Simulation summary

YSeO3F (space group P2_1/c, #14) by r²SCAN -> mean on-site force constant Φ_ii of Y 222 N/m, mean on-site force constant Φ_ii of Se 547 N/m, mean on-site force constant Φ_ii of O 224 N/m, mean on-site force constant Φ_ii of F 109 N/m
LuAsO4 (space group I41/amd) by r²SCAN -> mean on-site force constant Φ_ii of Lu 237 N/m, mean on-site force constant Φ_ii of As 808 N/m, mean on-site force constant Φ_ii of O 275 N/m
SnGaMn (space group I4/mmm, #139) by r²SCAN -> mean on-site force constant Φ_ii of Mn 93 N/m, mean on-site force constant Φ_ii of Ga 82 N/m, mean on-site force constant Φ_ii of Sn 96 N/m
Nb2Ba3O7 (space group I4/mmm, #139) by r²SCAN -> mean on-site force constant Φ_ii of Ba 99 N/m, mean on-site force constant Φ_ii of Nb 385 N/m, mean on-site force constant Φ_ii of O 148 N/m